Simulation summary

Task: estimate the r2SCAN+rVV10 result for ordered W₀.₇₅Mo₀.₂₅S₂ (P6̄m2).
Answer: shear modulus G 42 GPa and Young's modulus (Y) 103 GPa

Task: estimate the r2SCAN+U result for Cu₂MoO₄ (I4̄2d).
Answer: shear modulus G 13 GPa and Young's modulus (Y) 37 GPa

Task: estimate the DFT-r2SCAN result for Ga₁₁O₄₈Ti₂V₁₁ (P1).
Answer: shear modulus G 82 GPa and Young's modulus (Y) 212 GPa

Q: What does DFT-r2SCAN give for LaSiZn₃ (I4mm)?
A: The shear modulus G is 57 GPa and the Young's modulus (Y) is 140 GPa.

Q: What does DFT-r2SCAN give for CN₂Re₃W₄ (P6̄m2)?
A: The shear modulus G is 212 GPa and the Young's modulus (Y) is 539 GPa.

Task: estimate the DFT-r2SCAN result for CaB2C14 (Pm).
Answer: shear modulus G 91 GPa and Young's modulus (Y) 220 GPa

Q: What does DFT-r2SCAN give for As₂PtSr₂ (Immm)?
A: The shear modulus G is 30 GPa and the Young's modulus (Y) is 77 GPa.

Q: What does DFT-r2SCAN give for Fe₃Pd₂ (I4/mmm)?
A: The shear modulus G is 52 GPa and the Young's modulus (Y) is 143 GPa.

Task: estimate the DFT-r2SCAN result for cubic dititanium carbide.
Answer: shear modulus G 81 GPa and Young's modulus (Y) 206 GPa

Task: estimate the DFT-r2SCAN result for F₄O₂Rb₂W (P2₁/m).
Answer: shear modulus G 14 GPa and Young's modulus (Y) 37 GPa

Task: estimate the DFT-r2SCAN result for Pd6ZnBi (P4/mmm).
Answer: shear modulus G 39 GPa and Young's modulus (Y) 109 GPa

Task: estimate the DFT-PBEsol result for Be₄Fe₅OsSi₆ (P4/mmm).
Answer: shear modulus G 161 GPa and Young's modulus (Y) 392 GPa

Task: estimate the DFT-r2SCAN result for MgMo₂N₃ (P6₃/mmc).
Answer: shear modulus G 192 GPa and Young's modulus (Y) 472 GPa

Q: What does DFT-r2SCAN give for O₁₁Sc₂Ti₄ (Cc)?
A: The shear modulus G is 79 GPa and the Young's modulus (Y) is 205 GPa.

Q: What does DFT-r2SCAN give for As₂Ca₃Li₂Mg₃NaSbTe₃ (P3m1)?
A: The shear modulus G is 26 GPa and the Young's modulus (Y) is 64 GPa.

Q: What does DFT-r2SCAN give for Cr₂GeV (Fm3̄m)?
A: The shear modulus G is 113 GPa and the Young's modulus (Y) is 276 GPa.

Task: estimate the r2SCAN+rVV10 result for Si₁₀Ta₂W₃ (I4/mmm).
Answer: shear modulus G 190 GPa and Young's modulus (Y) 442 GPa

Task: estimate the DFT-r2SCAN result for Sb₁₀Zn₁₃ (C2).
Answer: shear modulus G 34 GPa and Young's modulus (Y) 84 GPa

Task: estimate the r2SCAN+U result for CaV2O6 (C2/m).
Answer: shear modulus G 30 GPa and Young's modulus (Y) 69 GPa

Task: estimate the DFT-r2SCAN result for CaN₄Ti₃ (P6₃/mmc).
Answer: shear modulus G 167 GPa and Young's modulus (Y) 406 GPa

Q: What does DFT-r2SCAN give for BaIrF₆ (barium hexafluoroiridate(IV)) (R3̄)?
A: The shear modulus G is 25 GPa and the Young's modulus (Y) is 63 GPa.

Q: What does DFT-r2SCAN give for AlO₄SiTl (R3c)?
A: The shear modulus G is 26 GPa and the Young's modulus (Y) is 61 GPa.

Q: What does r2SCAN+U give for Ca₄O₅V (I4/m)?
A: The shear modulus G is 86 GPa and the Young's modulus (Y) is 209 GPa.

Task: estimate the DFT-PBEsol result for Na2LiMgB6C6 (P312).
Answer: shear modulus G 79 GPa and Young's modulus (Y) 199 GPa